Computed values

| Formula | Symmetry | System | Theory | Remark | Result |
|---|---|---|---|---|---|
| D019 Fe3Sn | - | biaxially strained by +2.4% in the (0001) plane | GGA-PBEsol | without LO-TO splitting | maximum zone-center phonon frequency (no LO-TO splitting) 260 cm^-1 |
| Cs2Mg4Se3S | Amm2 | - | r2SCAN meta-GGA | - | lowest zone-centre optic mode frequency (negative when imaginary) -69.78 cm^-1 |
| Cs2WO2F4 | No. 12 | - | r2SCAN+D3(BJ)-ATM | - | atomic volume 18.8 A^3/atom |
| Ta5Ru | No. 12 | uniaxial strain ∥ [010]: +3% | DFT-LDA | - | density of electronic states g(E) within roughly 0.2 eV on either side of the Fermi level 0.686 states/eV per atom |
| Ti6PdPt | No. 200 | biaxially strained by +2.25% in the (110) plane | OFR2 | - | density of electronic states g(E) within roughly 0.2 eV on either side of the Fermi level 1.266 states/eV per atom; strain energy per atom 8.947 meV per atom; average in-plane stress (σxx + σyy)/2 (tensile > 0) 4.298 GPa |
| ordered Hg0.25Zn0.75Te | No. 156 | - | GGA-PBEsol | - | harmonic average of the effective mass of holes over crystal directions 0.137 m0; shear modulus (VRH average) 20.18 GPa; Young's modulus (Voigt–Reuss–Hill average) 52.97 GPa; elastic modulus C11 74.27 GPa; elastic modulus C12 35.24 GPa |
| MgZrGa6 | No. 123 | - | optB86b-vdW | - | density of electronic states g(E) within roughly 0.2 eV on either side of the Fermi level 0.361 states/eV per atom |
| FrAg3S2 | No. 164 | - | PET-MAD-S 1.6 (machine-learned potential) | doubtful: it relaxed to a cell whose proportions differ from the given one's by over 8% | atomic volume 32.1 A^3/atom |
| ordered Mg0.5Hg0.5Te | No. 122 | - | r2SCAN meta-GGA | - | atomic volume 34.6 A^3/atom |
| Sc2AgZn | Cmcm | - | N12 | - | ΔEf -0.24 eV atom⁻¹ |
| BiGaSO6 | No. 149 | - | GGA-PBEsol | - | Debye temperature from elastic constants 485.6 K |
| hafnium monosilicide (HfSi) | No. 194 | - | r2SCAN+SOC | - | theoretical band-gap energy 0.00 eV |